Simulation summary

monoclinic HfO<sub>2</sub> (#14), Sn-vacancy pair (Sn<sub>Hf</sub>–Va<sub>O</sub>), 3-coordinate O site, mean O–Hf bond length 2.08 Å, spin-only moments 1 μB (charge +1) and 0 μB (charge 0) / r²SCAN + one-dimensional multiphonon theory with HSE06 coupling (remark: one charge is never the lowest (negative U); the host also self-traps holes; such values missed their lab check badly, and real capture can be far faster) / hole trapping cross-section at 300 K, direct multiphonon mechanism, trap charge 0 before capture: 1e-16 cm²